Computed values

According to binary-encounter-Bethe (BEB) theory on G0W0 levels//ωB97X-D3(BJ), gaseous InEt2 (name: diethylindium) (remark: not checked against measurements) has an electron energy at the peak of the ionization cross section of 70 eV.
At the binary-encounter-Bethe (BEB) theory on G0W0 levels//ωB97X-D3(BJ) level, gaseous InCl2(hmds) (name: (bis(trimethylsilyl)amido)dichloroindium) (remark: not checked against measurements) shows an electron energy at the peak of the ionization cross section of 70 eV.
At the binary-encounter-Bethe (BEB) theory on G0W0 levels//ωB97X-D3(BJ) level, gaseous POBr (name: bromooxophosphorus) (remark: not checked against measurements) shows an electron energy at the peak of the ionization cross section of 71 eV.
At the binary-encounter-Bethe (BEB) theory on G0W0 levels//ωB97X-D3(BJ) level, gaseous InMe2(NEt2) (name: (diethylamido)dimethylindium) (remark: not checked against measurements) shows an electron energy at the peak of the ionization cross section of 72 eV.
At the binary-encounter-Bethe (BEB) theory on G0W0 levels//ωB97X-D3(BJ) level, gaseous Al(OMe) (name: methoxoaluminium) (remark: not checked against measurements) shows an electron energy at the peak of the ionization cross section of 66 eV.
According to binary-encounter-Bethe (BEB) theory on G0W0 levels//ωB97X-D3(BJ), gaseous GeMe2(vinyl) (name: dimethyl(vinyl)germanium) (remark: not checked against measurements) has an electron energy at the peak of the ionization cross section of 66 eV.
According to binary-encounter-Bethe (BEB) theory on G0W0 levels//ωB97X-D3(BJ), gaseous SiFClBr (name: bromochlorofluorosilyl radical) (remark: not checked against measurements) has an electron energy at the peak of the ionization cross section of 72 eV.
According to binary-encounter-Bethe (BEB) theory on G0W0 levels//ωB97X-D3(BJ), gaseous CClI2 (name: chlorodiiodomethyl radical) (remark: not checked against measurements) has an electron energy at the peak of the ionization cross section of 58 eV.
According to binary-encounter-Bethe (BEB) theory on G0W0 levels//ωB97X-D3(BJ), gaseous Si(OMe)(OEt) (name: ethoxo(methoxo)silicon) (remark: not checked against measurements) has an electron energy at the peak of the ionization cross section of 76 eV.
According to binary-encounter-Bethe (BEB) theory on G0W0 levels//ωB97X-D3(BJ), gaseous GeMe2I (name: iododimethylgermanium) (remark: not checked against measurements) has an electron energy at the peak of the ionization cross section of 59 eV.
At the binary-encounter-Bethe (BEB) theory on G0W0 levels//ωB97X-D3(BJ) level, gaseous BH3(OH2) (name: aquatrihydridoboron) (remark: not checked against measurements) shows an electron energy at the peak of the ionization cross section of 73 eV.
At the binary-encounter-Bethe (BEB) theory on G0W0 levels//ωB97X-D3(BJ) level, gaseous SiF2(OiPr) (name: difluoro(isopropoxo)silicon) (remark: not checked against measurements) shows an electron energy at the peak of the ionization cross section of 87 eV.
According to binary-encounter-Bethe (BEB) theory on Hartree-Fock orbitals with an ωB97M-V threshold, gaseous AsMe2(NHtBu) (name: (tert-butylamino)dimethylarsine) (remark: not checked against measurements) has an electron energy at the peak of the ionization cross section of 72 eV.